| Compound | System | Method | Remark | Result |
|---|---|---|---|---|
| a-Al<sub>2</sub>O<sub>3</sub> slab with 7.2 surface OH per nm² | Mo(CO)6 adsorbed on a full inhibitor layer of benzenethiol (bound by PhSH + OH* → C6H5S* + H2O; 2.7 per nm²), less one molecule per cell,, 1.11 nm² cell | ωB97M-V//r²SCAN+rVV10 | not checked against measurements; a better pose may have been missed; one patch of a glass that a learned potential made; the slab has a lower form | molecular adsorption energy, E(surface + molecule) − E(surface) − E(molecule) -0.72 eV |
| fluorine substituting for oxygen in amorphous InGaZnO<sub>4</sub> | at an O site originally bonded to Zn at 1.97 Å, In at 2.06 Å, In at 2.20 Å, In at 2.21 Å, Fermi level at the conduction band minimum, against ½F2 and ½O2 | HISS | a learned potential made the glass; not checked against measurements; one site in one model | E<sub>form</sub>, charge state +1 0.05 eV |